bare α-quartz SiO2(0001), closed by siloxane bridges, band of the antisymmetric C-H stretch of CH3 bonded to C (mixed with the C-H stretch of CH2 bonded to C and N; the lower in wavenumber of 2 such; 8 modes per cell) at the reacting site after the step Hf(NEtMe)4 → Hf(NEtMe)3* + NEtMe*, 1.4 nm² cell / r²SCAN+rVV10 (remark: the product may have lower forms) / mean internuclear distance r of the bonds taking part in the stretch 1.093 Å / longitudinal interatomic force constant (Cartesian IFC) of the bond 29.7 eV/Å²
otherwise H-terminated Si(111), band of the antisymmetric Ge-H stretch of GeH3 bonded to Si (2 modes per cell) at the reacting site after the step GeH4(g) → GeH3* + H* (at two neighbouring top atoms (bare Si and bare Si)), 1.2 nm² cell / GGA-PBEsol (remark: the product may have lower forms) / mean internuclear distance r of the bonds taking part in the stretch 1.536 Å
hydroxylated (001) surface of monoclinic HfO2 with 7.6 bridging OH groups per nm², band of the antisymmetric Hf-O stretch of O bonded to three Hf (mixed with the bend of OH bonded to three Hf; skeletal bend at Hf bonded to three Cl and three O; the 2nd highest in wavenumber of 3 such; one mode per cell) at the reacting site after the step O-H* + HfCl4 → O-HfCl3* + HCl, 1.1 nm² cell / rev-vdW-DF2 (remark: the product may have lower forms) / mean internuclear distance r of the bonds taking part in the stretch 2.048 Å
AlN(10-10) with 1 ML NH2 atop surface Al and 1 ML H atop surface N (one per site), band of the Mo-O stretch of O bonded to Mo (mixed with the bend of NH bonded to Al and Mo; the higher in wavenumber of 2 such; one mode per cell) at the reacting site after the step N-H* + MoO2Cl2 → N-MoO2Cl* + HCl, 0.9 nm² cell / r²SCAN+rVV10 (remark: the product may have lower forms) / mean internuclear distance r of the bonds taking part in the stretch 1.694 Å / longitudinal interatomic force constant (Cartesian IFC) of the bond 47.7 eV/Å² / relative weight of the specified vibration in the band 62 %
(0001) surface of β-Si3N4 bearing 6.0 NH2 and 6.0 NH per square nanometer, band of the N-H stretch of NH bonded to two Si (one mode per cell) at the reacting site before the step N-HfCl3* + NH3 → N-HfCl2(NH2)* + HCl (earlier: HfCl4 binds at N-H and loses Cl as HCl), 1.5 nm² cell / rev-vdW-DF2 / mean internuclear distance r of the bonds taking part in the stretch 1.024 Å
TiN(111), with a full layer of O in the places of the next N, band of the antisymmetric Ti-O stretch of O bonded to three Ti (22 modes per cell), 0.9 nm² cell / rev-vdW-DF2 (remark: an idealized termination) / mean internuclear distance r of the bonds taking part in the stretch 1.963 Å
hydroxylated α-Al2O3(0001) surface with 15.3 bridging OH groups per nm², band of the antisymmetric Hf-Cl stretch of Cl bonded to Hf (one mode per cell) at the reacting site before the step O-H* + O-HfCl3* → (O)2HfCl2* + HCl (earlier: HfCl4 binds at O-H and loses Cl as HCl), 1.4 nm² cell / rev-vdW-DF2 / mean internuclear distance r of the bonds taking part in the stretch 2.417 Å
(2×1)-reconstructed Ge(100) surface with each dimer capped by one OH and one H and all OH on the same side of the row, band of the antisymmetric C-H stretch of CH2 bonded to C and N (2 modes per cell) at the reacting site after the step O-H* + Hf(NEtMe)4 → O-Hf(NEtMe)3* + HNEtMe, 1.3 nm² cell / rev-vdW-DF2 (remark: the product may have lower forms) / mean internuclear distance r of the bonds taking part in the stretch 1.113 Å
Pt(111), with a quarter layer of O in fcc hollows (2×2), band of the antisymmetric Pt-O stretch of O bonded to three Pt (8 modes per cell), 1.1 nm² cell / GGA-PBEsol / mean internuclear distance r of the bonds taking part in the stretch 2.020 Å
4H-SiC(0001):OH (1 OH per top Si), band of the O-H stretch of hydrogen-bonded OH bonded to Si (3 modes per cell) at the reacting site before the step O-H* + SiMe3(NMe2) → O-SiMe3* + HNMe2, 1.0 nm² cell / rev-vdW-DF2 (remark: an idealized termination) / mean internuclear distance r of the bonds taking part in the stretch 0.983 Å
hydroxylated (-111) surface of monoclinic ZrO2 with 4.5 bridging OH groups per nm², band of the antisymmetric Si-C stretch of CH3 bonded to Si (mixed with the rock of CH3 bonded to Si; one mode per cell) at the reacting site after the step O-H* + SiMe3(NMe2) → O-SiMe3* + HNMe2, 1.3 nm² cell / GGA-PBEsol (remark: the product may have lower forms) / mean internuclear distance r of the bonds taking part in the stretch 1.874 Å
bare Ru(0001), band of the C-H stretch of CH3 bonded to N (the higher in wavenumber of 2 such; 2 modes per cell) at the reacting site before the step NMe2* + H* → HNMe2 (earlier: HNMe2 dissociates at a bond to H), 1.0 nm² cell / rev-vdW-DF2 / mean internuclear distance r of the bonds taking part in the stretch 1.108 Å